Computed values

1. a-InGaZnO₄, Ga atom (neighbours O at 1.81, 1.83, 1.89 and 1.89 Å; nearest metal In at 2.98 Å; 2.45 Å from the defect) at an O vacancy (charge +2; the missing O was bonded to 2 In and 1 Zn; nearest metals In at 2.2 Å, Ga at 2.4 Å, Zn at 2.7 Å, Ga at 3.0 Å and In at 3.0 Å): HSE06 on r2SCAN geometries (remark: such values missed their lab check; a learned potential made the glass) quadrupole coupling C_Q of ⁷¹Ga -23.7 MHz, field-gradient asymmetry η 0.38